First-principles data

r²SCAN run on LiGaSi (F-43m), (110) surface, 10.3 Å film finished: surface formation energy = 1.12 J m-2
SevenNet-0 (machine-learned potential) run on fluorite-type nickel disilicide, chromium replacing nickel (Cr_Ni), 1 in 16 finished: substitution energy E_sub = 0.67 eV
PET-OMat-S (machine-learned potential) run on ZrIrPdAl (F-43m) finished: formation energy from the elements = -0.86 eV atom⁻¹
HSE run on ZnTiN2 (zinc titanium nitride) (#33), (010) surface plane, 13.0 Å film finished: average nearest-neighbour interatomic distance = 1.913 Å, slab thickness between the outermost nuclei = 11.44 Å, shortest interatomic distance = 1.762 Å
r2SCAN+D4 run on CaAg2Se2(11-20) (#164), 4.3 Å film (remark: doubtful: it includes the strain energy of another functional's geometry) finished: surface formation energy = 0.61 J m-2
GGA-PBEsol run on CrP, (100) film, about 9 Å thick, with V for the outermost Cr finished: vacuum work function = 4.47 eV
HISS+SOC run on MgYHgTl(110) (#216), 15.3 Å film finished: calculated VBM–CBM gap = 0.00 eV
SOGGA11-X run on BaSr3Hf2Se8 (#6) (remark: doubtful: it includes the strain energy of another functional's geometry) finished: mixing energy relative to Ba2HfSe4 and Sr2HfSe4 in the P21/m structure = 13.08 meV per atom
EV93 run on Hg2ZnO3(100) (#36), 5.3 Å film finished: valence band maximum below the vacuum level = 4.63 eV
GGA-PBEsol run on BaCaMg2P2H2 (#74) finished: formation energy from the elements = -0.80 eV atom⁻¹
PET-MAD-S 1.6 (machine-learned potential) run on CaPt2Ga2 (#129) (remark: without LO-TO splitting) finished: top zone-centre optical mode = 225 cm^-1
r²SCAN run on CaAg2ZnF8 (#12), neutral interstitial copper atom (Cu_i), 24-atom cell, from the pure elements finished: formation energy E_f = -2.37 eV